* ordered Sr0.5Ca0.5B2C2 (P4/mcc, no. 124): MVS (remark: doubtful) orientationally averaged effective hole mass (harmonic average) 0.708 mₑ
* ordered BaLaCuSe1.5S1.5 (Pm, no. 6), ε_biax = +4.5% in the (001) plane, all other strains zero: DFT (PBEsol) (remark: doubtful) orientationally averaged effective hole mass (harmonic average) 2.228 mₑ
* C6H4BCl3N2Te (C2/m, no. 12): r2SCAN+D3(BJ)+SOC (remark: doubtful) orientationally averaged effective hole mass (harmonic average) 1.619 mₑ
* KAlSiO4 (I-4, no. 82), biaxial ε_∥ = -1.5%, (001) plane: mBEEF orientationally averaged effective hole mass (harmonic average) 2.606 mₑ, median of the energy distribution of optical transitions 14.02 eV
* CdPb7Te8 (R3m, no. 160): DFT (PBEsol) (remark: doubtful: the gap is so narrow that the bands may be inverted) orientationally averaged effective hole mass (harmonic average) 0.534 mₑ
* C18H12P4 (P-1, no. 2), at a pressure of 2 GPa: HLE17 orientationally averaged effective hole mass (harmonic average) 1.017 mₑ
* Y3GaO6 (Cmc2_1, no. 36): r2SCAN meta-GGA (remark: doubtful) orientationally averaged effective hole mass (harmonic average) 1.900 mₑ
* NaLiZnO2 (P3m1, no. 156): DFT (PBEsol) (remark: doubtful) orientationally averaged effective hole mass (harmonic average) 0.972 mₑ
* Pb3CdS2Se2 (R3m, no. 160), ε_biax = -2.25% in the (11-20) plane, all other strains zero: r2SCAN+rVV10 orientationally averaged effective hole mass (harmonic average) 0.289 mₑ
* C15H26O3S (P1, no. 1): DFT-LDA orientationally averaged effective hole mass (harmonic average) 4.369 mₑ
* CsHg2AlTe4 (I222, no. 23): TM (remark: doubtful) orientationally averaged effective hole mass (harmonic average) 0.773 mₑ
* Rb2Sn2AsBi (P3m1): TASK orientationally averaged effective hole mass (harmonic average) 0.235 mₑ